[transition-state theory on ωB97M-V//r2SCAN+rVV10] methylated amorphous SiO2 with 2.8 × 10¹⁴ Si-CH3/cm² and 1.4 × 10¹⁴ OH/cm² (SiOCH model), hydridodimethylaluminium adsorbed, 1.45 nm² supercell (remark: not checked against measurements; one patch of a glass that a learned potential made; the slab may have a lower form): Arrhenius parameter E_a of molecular desorption at 250 °C = 0.99 eV, decadic logarithm of the molecular desorption rate constant in s⁻¹ at 150 °C = 5.8, decadic logarithm of the molecular desorption rate constant in s⁻¹ at 250 °C = 8.1, decadic logarithm of the molecular desorption rate constant in s⁻¹ at 350 °C = 9.6, decadic logarithm of the molecular desorption rate constant in s⁻¹ at 450 °C = 10.7
[transition-state theory on r2SCAN+rVV10] bare molybdenum(110), MoCl5 adsorbed on a full inhibitor layer of butanal (bound by butanal → C4H7O* + ½ H2; 5.9 per nm²), less one molecule per cell,, 1.54 nm² supercell (remark: not checked against measurements; each molecule is taken to wait as the bound ion; the adsorbed precursor is ionized, so this holds only at about one per cell; with estimated vibrations): Arrhenius parameter E_a of molecular desorption at 400 °C = 1.69 eV, log10(ν_des / s⁻¹) for desorption of the intact molecule at 400 °C = 16.8, decadic logarithm of the molecular desorption rate constant in s⁻¹ at 250 °C = 0.6, decadic logarithm of the molecular desorption rate constant in s⁻¹ at 400 °C = 4.2, decadic logarithm of the molecular desorption rate constant in s⁻¹ at 550 °C = 6.5